PdCr2O6 [P2/m]
functional: r2SCAN meta-GGA
energy relative to the most stable decomposition products: 35 meV per atom
density of states at the Fermi level: 0.21 per eV per atom

Ni2Pd4GaSi5 [Pmn21]
functional: r2SCAN meta-GGA
ΔHf: -0.50 eV per atom

La3Y2Al3O12 [Ia-3d], (211) surface
functional: r2SCAN meta-GGA
remark: may be polar
surface energy per unit area: 1.71 J m-2

CoGeTe [Pbca]
functional: r2SCAN meta-GGA
volume: 17.8 Å³/atom

TiNi6Pt4ZnAl8 [P4mm]
functional: r2SCAN meta-GGA
calculated band-gap energy: 0.00 eV

KCr22S36 [P-1]
functional: r2SCAN+U
remark: the magnetic order is undecided
magnetization M: 1.03 Bohr magnetons per atom

In6IrO12 [R-3]
functional: r2SCAN meta-GGA
maximum atomic magnetic moment μ_max: 1.14 μ_B
saturation magnetisation μ_0M_s: 0.00 T
energy gain of the FM state over the most stable alternative spin configuration: -5 meV per magnetic atom

Cs8PdI6 [I4/mmm]
functional: HSE06 hybrid DFT
calculated band-gap energy: 1.41 eV